At the rev-vdW-DF2//r2SCAN+rVV10 level, the reaction Si2H6(g) + H* → SiH3* + SiH4(g) (exchange with a surface group; the molecule's Si atom gives one of its own H atoms to the leaving group, and takes the surface's) at a surface Si atom at a step's edge on H-covered Si(001)-2×1 with unrebonded SB steps (4.73 nm² cell) (remark: not checked against measurements) shows an Ea from the adsorbed state of 1.63 eV, a transition-state energy relative to the separated reactants of 1.32 eV, a barrier for the back reaction of the adsorbed products of 1.69 eV and an overall activation energy, largest rise from any state to a later one, with desorption included of 1.63 eV.

At the r2SCAN+rVV10 level, the reaction Si-N + H2O → Si-OH + H-N of one molecule with one Si-N bond in amorphous Si4O5N2 (at the bond with the lowest transition state found) (remark: barely checked against measurements; a learned potential made the glass; probably about 0.2 eV too low, to judge by coupled cluster on molecules; the attacked bond doesn't fully break) shows an energy barrier relative to the most stable pre-reaction complex at the bond of 0.60 eV.

According to r2SCAN+rVV10, the reaction GeH4(g) + Cl* → H* + GeH3Cl(g) (exchange with a surface group; the two bonds swap partners) at a surface Ge atom on Cl/Ge(110) (1.36 nm² simulation cell) (remark: not checked against measurements; includes the strain of a crowded layer) has an Ea from the adsorbed state of 1.91 eV, a transition-state energy relative to the separated reactants of 1.70 eV and a barrier for the back reaction of the adsorbed products of 0.88 eV.

At the HSE06-D3(BJ)//r2SCAN+rVV10 with a CCSD(T) cluster correction level, the etch step (*CH2)SiF2(CH3) + H2O(g) → *CH3 + SiF2(CH3)(OH)(g) (H2O breaking the last Si-C back bond) on α-cristobalite SiO2(101) slab terminated by 4.9 single Si–OH groups per nm² of surface (lateral cell size: 1.63 nm²) (remark: r2SCAN+rVV10 missed its lab check on barriers) shows an Ea (from the adsorbed state) of 2.53 eV, a transition-state energy relative to the separated reactants of 1.83 eV and a transition-state energy relative to the adsorbed products of 2.93 eV.

At the optB88-vdW//r2SCAN+rVV10 level, the reaction Mo(C6H6)2 → Mo(C6H6)* + C6H6* at a full inhibitor layer of acetic acid (bound by AcOH → C2H3O2* + ½ H2; 7.4 per nm²), less one molecule per cell, on bare tungsten(110) (1.48 nm² periodic slab model) (remark: not checked against measurements; a lower path may exist; a surface atom is drawn up, over an unknown barrier; from a constrained structure, not a true saddle; the inhibitors move aside, over an unknown barrier) shows an activation barrier relative to the adsorbed state of 8.38 eV.

At the rev-vdW-DF2//r2SCAN+rVV10 level, the etch step *PtBr + *Br → PtBr2(g) (the Pt is an adatom, and takes Br from the terrace) on Br-covered Pt(111) (0.9 Br atoms per nm² on the terrace) (in-plane supercell area: 1.07 nm2) (remark: not checked against measurements; a higher saddle may lie on the way; its electronic state is in doubt) shows an activation energy barrier of 0.14 eV and an ETS − E_products(ads) of 0.35 eV.

According to r2SCAN+rVV10, the etch step *AlH2 + *H → AlH3(g) (the Al is an adatom, and takes H from the terrace) on H-covered Al(111) (0.9 H atoms per nm² on the terrace) (in-plane supercell area: 1.10 nm2) (remark: not checked against measurements; a higher saddle may lie on the way; the saddle may be that of another motion) has an activation energy barrier of 0.05 eV, an ETS − E_products(ads) of 0.59 eV and an overall energy barrier, desorption included (largest energy rise from any state to any later state) of 1.51 eV.

At the HSE06-D3(BJ)//r2SCAN+rVV10 level, the reaction SiHCl2* → SiHCl* + Cl* (decomposition of an adsorbed fragment; the group's Cl moves to a surface Ge atom that is three or more bonds from its site, and its Si atom bonds to a surface Ge atom that is two bonds from its site) at the two atoms of one dimer (Ge-SiHCl2 and Ge-H) on otherwise unpassivated Si(001)-(2×1) with Ge in the topmost layer (2.36 nm² simulation cell) (remark: r2SCAN+rVV10 missed its lab check on barriers; a state with two lone dangling bonds may have a lower, spin-polarized form) shows a barrier height of 0.90 eV and a reverse activation barrier Ea(rev) of 0.58 eV.

According to ωB97M-V//r2SCAN+rVV10, the reaction GeH4(g) + H* → GeH3* + H2(g) (exchange with a surface group; the molecule's H atom bonds to the surface group's H atom, and the rest of the molecule stays on the surface) at a surface Al atom on AlN (0001) face covered with adsorbed hydrogen (0.75 ML H coverage, 1.00 nm² surface cell) (remark: not checked against measurements) has an Ea from the adsorbed state of 1.29 eV, a transition-state energy relative to the separated reactants of 0.29 eV and a barrier for the back reaction of the adsorbed products of 1.46 eV.

According to rev-vdW-DF2//r2SCAN+rVV10, the reaction C2H3O2* + H2 → AcOH + H* at a full inhibitor layer of acetic acid (bound by AcOH + OH* → C2H3O2* + H2O; 5.6 per nm²) on Cu2O(100) with a bridging OH density of 5.6 nm⁻², as a model of the native oxide on Cu (1.43 nm² periodic slab model) (remark: r2SCAN+rVV10 missed its lab check on layers' densities and losses; a lower path may exist; the reference surface relaxed to a lower form) has an activation barrier relative to the adsorbed state of 0.85 eV and a transition-state energy relative to the separated reactants of 0.82 eV.

According to rev-vdW-DF2//r2SCAN+rVV10, the reaction Mo(CO)6 → Mo(CO)5* + CO (neutral ligand's displacement) on β-Si3N4(0001) substrate with reactive-site densities of 6.0 NH2/nm² and 6.0 NH/nm² (1.50 nm² simulation cell) (remark: not checked against measurements) has an Ea from the adsorbed state of 1.40 eV, a transition-state energy relative to the separated reactants of 1.08 eV, a barrier for the back reaction of the adsorbed products of 0.76 eV and an overall activation energy, largest rise from any state to a later one, with desorption included of 1.40 eV.

At the RPBE//r2SCAN+rVV10 level, the reaction SiMe2(C2H4CF3)(NMe2) → SiMe2(C2H4CF3)* + NMe2* (SiMe2(C2H4CF3)(NMe2) = (dimethylamino)dimethyl(3,3,3-trifluoropropyl)silane) on bare copper(111) (0.88 nm² periodic slab model) (remark: r2SCAN+rVV10 missed its lab check on barriers; crowded by its periodic images) shows an activation barrier relative to the adsorbed state of 2.17 eV and a transition-state energy relative to the separated reactants of 3.18 eV.

At the r2SCAN+rVV10 level, the reaction Ga (adatom) + Al (top layer) → Ga (top layer) + Al (adatom) (an adatom's exchange into the top layer) on bare AlAs(110) (1.36 nm² simulation cell) (remark: not checked against measurements) shows a barrier height of 1.44 eV and a reverse activation barrier Ea(rev) of 0.80 eV.

At the PBE0-D3(BJ) on r2SCAN+rVV10 geometries level, the reaction Si-H + HF → Si-F + H2 of one molecule with one Si-H bond in H12Si108 model of a-Si:H with 10% H (at one 1.5 Å bond picked for a low product, with the attacked Si bonded to 1 H and 3 Si, and the leaving H to 1 Si) (remark: barely checked against measurements; a learned potential made the glass; probably about 0.2 eV too low, to judge by coupled cluster on molecules) shows an energy barrier relative to the most stable pre-reaction complex at the bond of 1.60 eV.

According to HSE06-D3(BJ)//r2SCAN+rVV10, the reaction N (adatom) + Ge (top layer) → N (top layer) + Ge (adatom) (an adatom's exchange into the top layer) on adsorbate-free Ge(001)-(2×1) (2.56 nm² simulation cell) (remark: not checked against measurements) has a barrier height with respect to an intermediate of 0.52 eV, a backward barrier from an intermediate of 0.40 eV and a max(Ej − Ei) over all states i and later states j of the reaction path of 0.52 eV.

According to rev-vdW-DF2//r2SCAN+rVV10, the reaction C4H9S* → C4H8 + SH* at a full inhibitor layer of butanethiol (bound by BuSH → C4H9S* + ½ H2; 5.6 per nm²) on bare (100) face of TiN (1.78 nm² periodic slab model) (remark: r2SCAN+rVV10 missed its lab check on layers' densities and losses) has an activation energy Ea of 2.57 eV, a highest energy barrier from a minimum lying on the path itself of 2.64 eV, an energy of reaction to the adsorbed products of 0.66 eV, a ΔE_rxn to the separated products of 0.98 eV and a reaction energy for desorption of the gaseous product of 0.32 eV.